Calculations on MnCo2Zn intermetallic in #166 with SOGGA11 (remark: not the ground state; doubtful) yield a net moment of 0.00 μB/atom.
Calculations on FePt3Pd3 intermetallic in #8 (in the FeCo3Pd3 lattice) with DFT (r2SCAN) yield a net moment of 0.67 μB/atom.
Calculations on Pb3Sc2Cr2As2O5 in #139 with SOGGA yield a net moment of 0.00 μB/atom.
Calculations on full-Heusler Co2FeAl ((110)-plane biaxial strain: +0.8%) with DFT (r2SCAN) yield a net moment of 1.26 μB/atom. In experiments on unstrained Co2FeAl (Fm-3m), the saturation moment per atom is 1.32 μB (low temperature compared to Tc, SQUID magnetometry).